DFT results

Crystal, Symmetry, System, Method, Remark, "Equilibrium activation energy for diffusion by the Os vacancy mechanism, relative to its most stable site (Os-rich limit) [eV]", "Q (V_Os mechanism, equilibrium, Al-rich, from the most stable site) [eV]"
OsAl, Pm-3m, "dissolved W, rich limits set by the pure elements or spontaneous vacancies, ignoring other compounds", optB86b-vdW on r2SCAN geometries, the same calculation in r2SCAN missed its lab check; may not be converged with the cell's size; this route is in doubt, 5.56, 3.34